Calculated properties

* CH2CH(ads) → C2H2(ads) + H(ads) on ε-TaN(10-11) (N termination): RPBE//rev-vdW-DF2 (remark: the barrier may be too low, as DFT didn't follow the whole path) intrinsic activation energy of the surface step, from the adsorbed reactant 0.32 eV
* clean NiO(100) slab, reaction Ni* + 2 HCl(g) + 2 NMe3(g) → Ni vacancy holding 2 H + NiCl2(NMe3)2(g) at a top Ni atom (originally bonded to 5 O), 1.38 nm² cell: HSE06-D3(BJ)//r²SCAN+rVV10 (remark: not checked against measurements) ΔE_rxn per atom removed (overall reaction) -1.84 eV
* SiO2(101) surface (α-cristobalite) bearing 4.9 OH/nm² as single silanols, reaction O-H* + SiMe2(NMe2)2 → O-SiMe(NMe2)2* + CH4 (first ligand exchange), 1.63 nm² cell: HSE06-D3(BJ)//r²SCAN+rVV10 (remark: not checked against measurements) adsorption energy prior to reaction, negative for binding -0.99 eV, reaction energy from separated reactants to separated products -1.96 eV, reaction energy ΔE, separated reactants → separated products, at the most favorable site found -2.09 eV, energy of the adsorbed products relative to the separated reactants, before desorption -2.14 eV, energy required to desorb the gaseous product 0.18 eV
* interstitial Cl in non-crystalline In-Zn oxide of metal ratio In:Zn = 5:1, charge -1, as a chloride ion, with Cl bonded to In at 2.48 Å, Zn at 2.78 Å, In at 2.83 Å: r2SCAN meta-GGA (remark: a learned potential made the glass) highest defect-mode frequency in the harmonic, fixed-host approximation 246 cm^-1, Bader charge q_Bader of that Cl -0.67 e
* hydroxylated wurtzite ZnO(0001) with a bridging OH density of 5.6 × 10¹⁴ cm⁻², surface Zn atom (bonded to 4 O; 1.3 Å below the adsorbate-free surface's top heavy atom; one of 3 alike) beside reacted GaMe3 (split into C2H6Ga (on O) and CH3 (on Zn)), coverage 0.92 per nm²: r²SCAN ΔSCF on r²SCAN+rVV10 geometries (remark: its lab check passed, but had no case like this; the slab has an unscreened polarization field; the slab's own field lowers the top's lines by roughly 0.2 eV against the substrate's; its calibration, in a metal, may not carry over; other products may be lower) binding energy Eb of the zinc 2p3/2 level with respect to the vacuum level of the surface without adsorbates (calibrated to one measured line) 1024.70 eV
* unmodified HfO2(-111) in the monoclinic phase, ordered monolayer of the thiol C8H18S (R-SH → RS* + H*, R = octyl, H* on a surface anion), 4.58 molecules per nm², 2 per cell: rev-vdW-DF2 (remark: protons moved, so the layer isn't quite the equation's product) number of gauche defects in the tails 0 per cell, mean molecule–substrate bond count 1 per molecule, mean S_ads–Hf_surf bond length 2.75 Å
* a free-standing (100) film of 4 cation layers cut from rock salt (Fm-3m) GaN, bare: r²SCAN+rVV10 (remark: not checked against measurements; the k-mesh can miss a band edge) ionization energy averaged over both surfaces 4.82 eV, mean electron affinity of the two faces 4.07 eV, computed band gap (counting any surface states) 0.75 eV
* two-atom system of uncharged He and Y in free space, lowest electronic state found, head-on collision, by centre-of-mass energy: scalar-relativistic ωB97M-V (remark: not checked against measurements) turning-point distance for a collision energy of 1000 eV 0.2526 Å, turning-point distance for a collision energy of 3000 eV 0.143 Å
* bare TiN(100), MoCl5 adsorbed on a full inhibitor layer of butanal (bound by butanal → C4H7O* + ½ H2; 5.6 per nm²), 1.78 nm² cell, gas at 10 Pa: transition-state theory on optB88-vdW//r²SCAN+rVV10 (remark: not checked against measurements; each molecule is taken to wait as the bound ion; the adsorbed precursor is ionized, so this holds only at about one per cell; with estimated vibrations) log10(θ) at adsorption-desorption equilibrium for the intact molecule, 400 °C, reactions ignored -3.2
* rutile SnO2 (space group P42/mnm), Al on Sn's site, charge -1, no free-carrier scattering, averaged over directions: HSE06 (partly with r²SCAN force constants) + T-matrix and Boltzmann transport (remark: the same calculation in r2SCAN missed its lab check on dopants that give free carriers; the defect's scattering is probably a little low) number density of defects degrading the 300 K lattice thermal conductivity by 10% 4.9e+19 per cm³, number density of defects degrading the 300 K lattice thermal conductivity by 50% 6.9e+20 per cm³
* Rh(CH2CHCH2)(CO)2 + Si2H6 → Rh(SiH3)(CO)2 + SiH3CH2CHCH2 silylation transition state in the gas phase, singlet path, step 1 of 2: ωB97X-D3(BJ) Si–C distance (bond formed in the reaction) 3.32 Å, Mayer bond order (MBO) of the Si–C bond created during the reaction 0.00
* InGaZnO4 (amorphous, quench rate = 3 K/ps), O atom (bonded to 1 In, 1 Ga and 1 Zn; 2.91 Å from the defect) at an O vacancy (charge +2; the missing O was bonded to 1 In, 1 Ga and 2 Zn; nearest metals Zn at 2.1 Å, Zn at 2.3 Å, In at 2.5 Å, Zn at 3.0 Å and Ga at 3.1 Å): HSE06 on r²SCAN geometries (remark: such values missed their lab check; a learned potential made the glass; includes a lasting rearrangement of the glass) ¹⁷O quadrupole coupling C_Q (eQV_zz/h) 5.85 MHz
* shorted FeCAP made of (001)-oriented Pca21 Hf0.5Zr0.5O2 and W(110) electrodes, 8 cation planes thick, ordered alloy, bcc W strained to fit the film, abrupt single-domain model, polarization counted from cubic fluorite, with 1/2 O added and 1/2 H added for each outermost cation at its top interface, polarized toward the top interface: LDA on r²SCAN+rVV10 geometries (remark: the same calculation in HSE06 missed its lab check) electron injection barrier at the electrode from which the polarization points away 1.26 eV, Schottky barrier for electrons ΦBn (P toward the contact) 1.35 eV, hole Schottky barrier height with polarization pointing away from the interface 2.74 eV, depth of the valence-band maximum below the electrode Fermi level (P toward the interface) 2.65 eV
* clean (111) facet of Cu, methoxo(methyl)bis(methylcyclopentadienyl)hafnium adsorbed on a full inhibitor layer of pyridine (bound by pyridine → C5H4N* + ½ H2; 4.7 per nm²), 1.48 nm² cell: r²SCAN+rVV10 shortest distance from the molecule's Hf to an inhibitor's H 3.32 Å, height of the precursor's Hf relative to the undisturbed layer's topmost non-H atom 3.8 Å, Q_Bader(adsorbate) -0.01 e
* hydrolytic Ge–Si cleavage facilitated by aqueous F⁻ in a GeH2(SiH3)-SiH3 cluster representing SiGe, 3 further explicit waters, etchant at 1 mol/L, direct path with no adduct: ωB97M-V/SMD//B3LYP-D4 (remark: this method missed its lab check; no saddle was found, so a constrained structure stands in for it) electronic energy of the first transition state relative to the separated reactants (Ge-O forms, Ge-Si breaks and H transfer) 127.1 kJ/mol
* Si44N62H26 model of a-SiN:H with 20% hydrogen content, reaction Si-N + H2S → Si-SH + H-N of one molecule with one Si-N bond, at one 1.75 Å bond picked as typical, with the attacked Si bonded to 4 N, and the leaving N to 3 Si at angles of 112° and 124° to the bond: transition-state theory on r²SCAN+rVV10 (remark: not checked against measurements; the glass is a bond-switching model; other bonds change too; the attacked bond doesn't fully break; no tunnelling or back reaction) log₁₀ A (pre-exponential factor A in s⁻¹, with zero-point correction, 900 °C) 13.0
* C on Si's site near the interface of SiO2 on the polar faces of 4H-SiC, 3.8 Å into the 4H-SiC from interface 2, the C face, (000-1), of 4H-SiC against SiO2, at a site bonded to 4 C, Fermi level at the VBM of 4H-SiC, against graphite and Si: HSE06 hybrid DFT (remark: one site in one model; not checked against measurements) ΔHf (q = 0) 3.92 eV
* alpha-Al2O3 (space group R-3c), Fe(i) defect, charge 0, spin 1, about S6 symmetry, nucleus: Al with 6 O at 1.84 to 1.98 Å, 3.68 Å from the atom with the most spin, mean of 6 alike: DD-PBE0 on HSE06 geometries (remark: the isotropic part lacks core polarization) isotropic ²⁷Al HFCC 1.38 MHz, ²⁷Al anisotropic hyperfine constant b (A∥ = a + 2b) 0.44 MHz
* gas-phase dissociative electron attachment e⁻ + SnMe3Br → SnMe3 + Br⁻: CCSD(T)//ωB97X-D3(BJ) (remark: not checked against measurements) thermochemical threshold at 0 K 0.45 eV
* gas-phase reaction TaEtF4 → TaEtF3 + F: ωB97M(2)//PBE0-D3(BJ) bond strength as the dissociation enthalpy at T = 298 K 591.9 kJ mol⁻¹
* HfF4 (100) surface, reaction Hf(CH3)3* + F* + Al(CH3)3(g) → Hf(CH3)4* + AlF(CH3)2(g) at a top Hf atom (originally bonded to 6 F), 1.52 nm² cell: RPBE//r²SCAN+rVV10 (remark: not checked against measurements) reaction energy of ligand uptake 1.06 eV
* single Zn adatom on a free-standing pristine 1T-TiS2 monolayer: RPBE on r²SCAN+rVV10 geometries (remark: the same calculation in r2SCAN+rVV10 missed its lab check) binding strength at the deepest site, measured from the isolated atom (positive if bound) 0.24 eV, transition-state energy for penetration relative to the free atom 1.88 eV
* V substituting for W in amorphous WN, mean over sites: RPBE on r²SCAN geometries (remark: not checked against measurements; a learned potential made the glass; sites were chosen for an easy hop of the host's atom) binding energy to a neighboring W vacancy (positive = attractive) -0.21 eV, vacancy-mediated migration barrier into an adjacent W vacancy 0.62 eV, activation energy of the vacancy hop relative to that of W itself (difference in barriers minus vacancy binding) -0.34 eV
* Ruddlesden-Popper phase Sr4Ti3O10, (001) film clamped to the lattice of SrMoO3, space group Aea2, the ideal Ruddlesden-Popper cell's axes a ≤ b, single domain at 0 K and fixed strain: r²SCAN+rVV10 with PBEsol's Born charges and ε∞ (remark: this method missed its lab check; the cell is polar, so this may be a frozen ferroelectric's response; its symmetry isn't settled) effective dielectric constant perpendicular to the film plane over a ±1 MV/cm field range 30.2, P(1 MV/cm) − P(0) along the film normal 2.59 μC cm⁻², out-of-plane Wst at 1 MV/cm 1.29 J/cm³
* amorphous multicomponent oxide with In, Ga and Zn cations in a mole ratio of 1:2:1, O atom (bonded to 1 In, 1 Ga and 1 Zn; to 1 In, 1 Ga and 2 Zn without the defect; 2.77 Å from the defect) at interstitial H (charge -1; as H on metal; nearest metals Zn at 1.6 Å, Ga at 1.8 Å, In at 3.1 Å, Ga at 3.2 Å and Ga at 3.2 Å): r2SCAN meta-GGA (remark: not checked against measurements; a learned potential made the glass; usually not the lowest form at this charge; without the cell's charged background, about 0.2 eV higher per unit of positive charge; with the core hole its sign may differ) initial-state O 1s core-level binding energy shift relative to the O average in the defect-free film -0.74 eV, defect-induced initial-state shift in the O 1s binding energy of the same atom -0.49 eV
* Rh (space group Fm-3m), substitutional Zn on the Rh site at the 1/2⟨110⟩ edge dislocation, Burgers vector 1/2⟨110⟩, line along ⟨112⟩, glide plane (111), one defect per 9.3 Å of line: DFT (PBEsol) Zn nearest-neighbour distance in bulk 2.68 Å, net charge on the zinc atom from Löwdin population analysis, in the bulk 1.01 e
* gas-phase reaction Bi(OiPr)3 + NH3 → Bi(NH2)(OiPr)2 + iPrOH: transition-state theory on ωB97M(2)//PBE0-D3(BJ) (remark: not checked against measurements; the barrier from the reactants' complex may be much higher) lg(k′/s⁻¹) at 200 °C and 100 Pa coreactant partial pressure, pseudo-first-order -2.9, lg(k′/s⁻¹) at 300 °C and 100 Pa coreactant partial pressure, pseudo-first-order -1.9, lg(k′/s⁻¹) at 400 °C and 100 Pa coreactant partial pressure, pseudo-first-order -1.2
* CH3CH2CH2* → CH3CHCH2* + H* step on ruthenium/silicon-terminated CsCl-type RuSi(110): optB88-vdW//rev-vdW-DF2 (remark: the same calculation in rev-vdW-DF2 missed its lab check) intrinsic activation energy of the surface step, from the adsorbed reactant 0.82 eV
* C on O's site near the interface of amorphous SiO2 on amorphous InGaZnO4 (model 2), 1.7 Å into the amorphous SiO2 from interface 1: r2SCAN meta-GGA (remark: one site in one model; the same calculation in HSE06 missed its lab check) ε(+2/+1) − E_VBM, a-InGaZnO4 0.94 eV
* the gas-phase ligand exchange RhCl(PF3)2 + BH3 → RhH(PF3)2 + BH2Cl: r²SCAN-D4//ωB97X-D3(BJ) (remark: not checked against measurements) ΔH_rxn at 298 K 4.4 kJ mol⁻¹
* Ge (Fd-3m) with Bi on 0.781% of the Ge sites (3.4×10²⁰ cm⁻³), periodic array of neutral dopants, at the undoped r2SCAN lattice, conduction band edge taken at L: r2SCAN meta-GGA (remark: not checked against measurements) change in the Fermi level's height above the CBM on including SOC (rigid bands of the undoped host filled with as many electrons) 0.000 eV
* the third transition state in the aqueous cleavage of the Si-O bond of Si(OSiH3)F2-OSiH3 (a cluster model of SiO2) by NH2OH (by its O), 3 further explicit waters, etchant at 1 mol/L, associative path; at this point: 3 H transfers: B3LYP-D4/C-PCM distance between the central Si and the leaving O 1.757 Å, modulus of the imaginary frequency ωi 538 cm^-1